Simulation summary

Q: What does rSCAN give for orthorhombic Ti$_{2}$GeO$_{6}$ in C222 (remark: doubtful: it includes the strain energy of another functional's geometry)?
A: The energy of mixing ΔE$_{mix}$ (reference states: TiO$_{2}$ and GeO$_{2}$, both in space group P6222) is -17.42 meV/atom.

Task: estimate the rigid-ion Morse (force field) result for TiGe2O6 in C222 (remark: doubtful: the cell and its end members may not have kept one structure).
Answer: energy of mixing ΔE$_{mix}$ (reference states: TiO$_{2}$ and GeO$_{2}$, both in space group P6222) 0.885 meV/atom